According to PET-OMAD-S (machine-learned potential), Pb2HfSnO6 (space group Pmm2, No. 25) (under uniaxial strain of +0.8% in the [100] direction) has an elastic strain energy of 0.554 meV per atom and a σ (uniaxial, tension positive) of 1.609 GPa.
According to PET-OMAD-S (machine-learned potential), ZrW2MoN4 (space group P2/m, No. 10) (biaxial ε∥ = -2%, (001) plane) has an elastic strain energy of 16.13 meV per atom and a ⟨σ∥⟩ (tension positive) of -13.15 GPa.
According to PET-MAD-S 1.6 (machine-learned potential), Pb2Sn2S2TeSe (space group Pmm2, No. 25) (biaxial ε∥ = +1%, (001) plane) has an elastic strain energy of 1.359 meV per atom and a ⟨σ∥⟩ (tension positive) of 0.720 GPa.
At the MACE-MPA-0 (machine-learned potential) level, AuAg9In2 (space group P4/mmm, No. 123) (under biaxial strain of +2.4% in the (100) plane, other dimensions fixed) shows an elastic strain energy of 9.770 meV per atom and a ⟨σ∥⟩ (tension positive) of 3.249 GPa.